r2SCAN+SOC run on MgTiRh4Zn2 [P4/mmm], P4/mmm order with 67% unlike pairs (remark: doubtful: it includes the strain energy of another functional's geometry) finished: energy relative to the P4/mmm order with 100% unlike pairs = 2.871 meV/atom